Simulation summary

harmonic transition-state theory on RPBE//rev-vdW-DF2 gives the reaction CNH2* → NH2* + C* on Mo(111) (remark: a lower minimum than the products' lies just after the saddle) a log10 of the backward rate constant in s⁻¹ (300 °C, per site at unit coverages) of 0.4.
r2SCAN gives an H atom (of a hydroxyl; nearest O at 0.998 and 1.73 Å; its O has Zn at 2.00 Å (which has 4 O), Zn at 2.01 Å (4 O), Zn at 2.06 Å (4 O)) at interstitial H (charge -1; as a hydroxyl; nearest metals Zn at 2.4 Å, Zn at 2.4 Å, Zn at 2.5 Å, Zn at 2.5 Å and Ga at 2.6 Å) in amorphous InGaZnO4 of low density (4.75 g/cm³) (remark: such values missed their lab check, which had only other elements; a learned potential made the glass; it may ionize in a larger cell; metals trap two of the electrons, and in HSE06 such forms are almost never as stable as charge +1) a quadrupole coupling C_Q of ²H of 0.196 MHz and a field-gradient asymmetry η of 0.04.